zincblende SiGe (F-43m), interstitial F, an ordered alloy, charge 0, spin 1/2, about Cs symmetry, nucleus: Ge with 1 F at 2.20 Å and 3 Si at 2.36 Å, with the most spin
functional: r2SCAN on HSE06 geometries
remark: this charge is never the stable one; the isotropic part lacks core polarization
⁷³Ge isotropic HF parameter a: -75.5 MHz
anisotropic ⁷³Ge hyperfine coupling constant b (A∥ = a + 2b): -15.8 MHz